Ba$_{2}$NiS$_{5}$Zr (space group Cmc2$_{1}$); r2SCAN+rVV10; magnetic moment per atom 0.0 μB/atom
Ba6Au2In (space group Immm); r2SCAN; magnetic moment per atom 0.0 μB/atom
Ba2BiIr3O12 (space group C2/m); r2SCAN; magnetic moment per atom 0.0 μB/atom
CaCl$_{6}$NpRb (space group P-31c); r2SCAN+U; magnetic moment per atom 0.4 μB/atom
Gd5Rh3 (space group P63/mcm); r2SCAN; magnetic moment per atom 4.6 μB/atom
MnSiSr (space group P4/nmm); r2SCAN; magnetic moment per atom 0.0 μB/atom
Cs$_{2}$CuMnS$_{4}$ (space group Fddd); r2SCAN+rVV10; magnetic moment per atom 0.2 μB/atom
Fe$_{5}$Ir$_{6}$Rh (space group Cmmm); r2SCAN; magnetic moment per atom 0.0 μB/atom
CuO$_{10}$Si$_{4}$Zn (space group P4/ncc); r2SCAN; magnetic moment per atom 0.0 μB/atom
Cs$_{2}$LaO$_{6}$Pu (space group Fm-3m); r2SCAN; magnetic moment per atom 0.0 μB/atom
Sc3NbCo8 (space group R3m); r2SCAN; magnetic moment per atom 0.7 μB/atom
GdSc$_{2}$Se$_{4}$ (space group P2/m); r2SCAN+rVV10; magnetic moment per atom 0.0 μB/atom
La4In3 (space group R-3); r2SCAN; magnetic moment per atom 0.0 μB/atom
Co$_{2}$IrNi$_{5}$ (space group Immm); r2SCAN; magnetic moment per atom 1.0 μB/atom
Ga$_{2}$La$_{3}$Rh$_{4}$Si$_{2}$ (space group Immm); r2SCAN; magnetic moment per atom 0.0 μB/atom
ScTe$_{4}$Ti$_{2}$ (space group C2/m); r2SCAN+rVV10; magnetic moment per atom 0.0 μB/atom
C$_{6}$H$_{8}$FeKN$_{3}$O$_{10}$ (space group P2/c); r2SCAN+U+rVV10; magnetic moment per atom 0.0 μB/atom
NiCr5O9 (space group P-3); r2SCAN+U; magnetic moment per atom 0.0 μB/atom
CeCuCd (space group P-62m); r2SCAN; magnetic moment per atom 0.4 μB/atom
Ba2CoRuO6 (space group C2/m); r2SCAN+U; magnetic moment per atom 0.0 μB/atom
LaNpO2S (space group P3m1); r2SCAN; magnetic moment per atom 0.8 μB/atom
Rb4ThPu3Se8 (space group R-3m); r2SCAN+rVV10; magnetic moment per atom 1.0 μB/atom
Ba$_{2}$Cu$_{4}$O$_{8}$Y (Y124); r2SCAN; magnetic moment per atom 0.0 μB/atom
AlFeO$_{6}$Sr$_{2}$ (space group P4/mmm); r2SCAN+U; magnetic moment per atom 0.4 μB/atom